Computed values

Formula, Symmetry, Functional, Calculated energy gap [eV]
Sr3Mg8V(PO4)8, P-3, PBE0, 4.03
rhombohedral HfNF, "R3̄m, no. 166", DFT-HSE06, 3.64